Calculated properties

tetragonal VRh6Ir (P4/mmm) by r²SCAN → interband ε_2 at 0.5 eV 193, interband ε_2 at 0.75 eV 118, interband ε_2 at 1 eV 76, interband ε_2 at 1.25 eV 63, interband ε_2 at 1.5 eV 60, interband ε_2 at 2 eV 45
LuB2C2 (P4/mbm) by r²SCAN → interband ε_2 at 3 eV 4.7, interband ε_2 at 5 eV 4.9
monoclinic Pd3Zn2In2 (C2/m) by r²SCAN → interband ε_2 at 0.5 eV 58, interband ε_2 at 0.75 eV 28, interband ε_2 at 1 eV 22, interband ε_2 at 1.25 eV 16, interband ε_2 at 1.5 eV 12, interband ε_2 at 2 eV 7.8
hexagonal ordered YCuGe0.5Si0.5 (P-6m2) by r²SCAN → interband ε_2 at 0.5 eV 7.0, interband ε_2 at 0.75 eV 6.6, interband ε_2 at 1 eV 56, interband ε_2 at 1.25 eV 41, interband ε_2 at 1.5 eV 25, interband ε_2 at 2 eV 13
MnRu2As (Fm-3m) by r²SCAN → interband ε_2 at 3 eV 23, interband ε_2 at 5 eV 9.5
tetragonal Ba2Zn3Ga4Al (P-4m2) by r²SCAN → interband ε_2 at 3 eV 16, interband ε_2 at 5 eV 5.6
tetragonal Zr5SnP2 (I4/mcm) by r²SCAN → interband ε_2 at 3 eV 11, interband ε_2 at 5 eV 11
cubic BaZn13 (Fm-3c) by r²SCAN → interband ε_2 at 3 eV 19, interband ε_2 at 5 eV 4.0